Calculated properties

freestanding (-111)-oriented monoclinic HfO₂ (P21/c) thin film with a thickness of 6 cation layers, bare, doped with 2 Dy for Hf and 1 O vacancy per 44 Å² cell, dopants in the second cation layer / one-shot HSE06 on r²SCAN+rVV10 orbitals and geometries (remark: not checked against measurements; includes a move of the O vacancy to the surface) / solution energy (taking up bixbyite Dy2O3 and giving off monoclinic HfO2) 0.292 eV per Dy
substrate-free Hf₀.₅Zr₀.₅O₂ film with a thickness of 6 cation layers, cut parallel to the (100) plane of the polar Pca21 crystal, polar axis c, Hf and Zr in alternate planes, 1×2 cell, bare, doped with 2 Dy for Hf and 1 O vacancy per 51 Å² cell, dopants in the second cation layer at the face with the lower vacuum level before doping / LDA on r²SCAN+rVV10 geometries (remark: not checked against measurements; the doped film is only metastable) / solution energy (taking up bixbyite Dy2O3 and giving off monoclinic HfO2) 0.337 eV per Dy / change on doping in the vacuum-level step (face with the higher vacuum level before doping minus face with the lower vacuum level before doping) 0.34 eV